Calculated properties

| Formula | Case | Method | Remark | Ground-state IAO charge of N [e] |
|---|---|---|---|---|
| Al2SiO5 on (0001)-oriented GaN | N atom (bonded to 1 Ge at 1.92 Å and 3 Ga at 1.96 to 2.02 Å; bonded to the added Ge; 1.5 Å into the GaN from the interface at the Ga face (0001) of GaN) at a Ga dangling bond (backed by three N) with Ge in place of the Ga (charge +1; spin moment 1 μB; 0.9 Å into the GaN from the interface at the Ga face (0001) of GaN) in a stack | DFT-HSE06 | one small model of the interface | -0.84 |
| Si(001)–Si4O5N2 interface | N atom (bonded to 1 H at 1.03 Å and 3 Si at 1.79 to 1.90 Å; bonded to the added H; 0.5 Å into the amorphous Si4O5N2 from the interface) at a regular Si-Si bond with added 2 H (charge +2; 0.6 Å into the Si from the interface) in a stack | DFT-HSE06 | one small model of the interface | -0.95 |